lanthanum gold germanide (La<sub>2</sub>AuGe) in P2<sub>1</sub>/m was studied in r2SCAN meta-GGA, where its stiffness coefficient c<sub>11</sub> equals 92.5 GPa, its stiffness coefficient c<sub>12</sub> equals 42.4 GPa, its stiffness coefficient c<sub>13</sub> equals 58.5 GPa, its stiffness coefficient c<sub>22</sub> equals 95.1 GPa, its stiffness coefficient c<sub>23</sub> equals 54.5 GPa and its stiffness coefficient c<sub>33</sub> equals 85.2 GPa.
Zr6RuSb2 in P-62m was studied in r2SCAN meta-GGA, where its stiffness coefficient c<sub>11</sub> equals 201 GPa, its stiffness coefficient c<sub>12</sub> equals 93.4 GPa, its stiffness coefficient c<sub>13</sub> equals 81.9 GPa, its stiffness coefficient c<sub>33</sub> equals 183 GPa and its stiffness coefficient c<sub>44</sub> equals 71.9 GPa.
GaAl2Te3 in C2/m was studied in r²SCAN+rVV10, where its stiffness coefficient c<sub>46</sub> equals 7.9 GPa.
Ca<sub>3</sub>Pd<sub>2</sub>Ga<sub>2</sub> intermetallic in Pbcm was studied in r2SCAN meta-GGA, where its stiffness coefficient c<sub>11</sub> equals 88.9 GPa, its stiffness coefficient c<sub>12</sub> equals 37.6 GPa, its stiffness coefficient c<sub>13</sub> equals 44.4 GPa, its stiffness coefficient c<sub>22</sub> equals 85.9 GPa, its stiffness coefficient c<sub>23</sub> equals 48.8 GPa and its stiffness coefficient c<sub>33</sub> equals 96.5 GPa.
Sr2Ag2ZrS5 in C2/m was studied in r2SCAN meta-GGA, where its stiffness coefficient c<sub>11</sub> equals 89.8 GPa, its stiffness coefficient c<sub>12</sub> equals 40.9 GPa, its stiffness coefficient c<sub>13</sub> equals 58.1 GPa, its stiffness coefficient c<sub>22</sub> equals 126 GPa, its stiffness coefficient c<sub>23</sub> equals 43.2 GPa and its stiffness coefficient c<sub>33</sub> equals 107 GPa.
UAsS in P4/nmm was studied in r2SCAN meta-GGA, where its stiffness coefficient c<sub>11</sub> equals 163 GPa, its stiffness coefficient c<sub>12</sub> equals 70.7 GPa, its stiffness coefficient c<sub>13</sub> equals 40.4 GPa, its stiffness coefficient c<sub>33</sub> equals 151 GPa, its stiffness coefficient c<sub>44</sub> equals 55.4 GPa and its stiffness coefficient c<sub>66</sub> equals 79.1 GPa.
copper iron fluoride (CuFeF<sub>5</sub>) in P-1 was studied in r²SCAN+U, where its stiffness coefficient c<sub>45</sub> equals -17.4 GPa, its stiffness coefficient c<sub>46</sub> equals -5.8 GPa and its stiffness coefficient c<sub>56</sub> equals 10.4 GPa.
Within r2SCAN meta-GGA, sodium aluminum oxide (Na<sub>17</sub>Al<sub>5</sub>O<sub>16</sub>) in Cm is found to have a stiffness coefficient c<sub>44</sub> of 34.3 GPa, a stiffness coefficient c<sub>55</sub> of 39.8 GPa, a stiffness coefficient c<sub>66</sub> of 36.9 GPa, a stiffness coefficient c<sub>15</sub> of 0.0 GPa, a stiffness coefficient c<sub>25</sub> of -1.9 GPa and a stiffness coefficient c<sub>35</sub> of -0.1 GPa.